Simulation summary

| crystal | symmetry | functional | formation energy from the elements [eV/atom] |
|---|---|---|---|
| YNi2Ga | P63/mmc | DFT-r2SCAN | -0.6 |
| Mo4Cu3 | Fmmm, No. 69 | DFT-r2SCAN | 0.2 |